Simulation summary

Sr2Ni4Ga3Sn [C222], Tl-for-Ga substitution (TlGa) (4-fold site), 1-in-9 replacement; DFT-PBEsol; substitution energy E_sub: 0.80 eV